[RPBE] triclinic Pd₁₃B₂ (P1̄, no. 2), (103) slab: RPBE molecular adsorption energy of H₂O = -0.24 eV
[RPBE] rhombohedral Hf₅Sc₃N₈ (R3̄m, no. 166), (011̄2) slab: RPBE molecular adsorption energy of H₂O = -0.35 eV
[RPBE] Hf5Pb3B (P63/mcm), (10-10) surface: RPBE molecular adsorption energy of H₂O = -0.56 eV
[RPBE] tetragonal SnRuSc (I4/mmm, no. 139), (001) slab: RPBE molecular adsorption energy of H₂O = -0.53 eV
[RPBE] cubic Sn₃Ce (Pm3̄m, no. 221), (111) slab: RPBE molecular adsorption energy of H₂O = -0.47 eV
[RPBE] rhombohedral Sc₂GeSe (R3̄m, no. 166), (101̄4) slab: RPBE molecular adsorption energy of H₂O = -0.58 eV
[RPBE] orthorhombic Cu₅As₂ (Ibam, no. 72), (110) slab: RPBE molecular adsorption energy of H₂O = -0.25 eV
[RPBE] β-ZrSi (Cmcm, no. 63), (111) slab: RPBE molecular adsorption energy of H₂O = -0.56 eV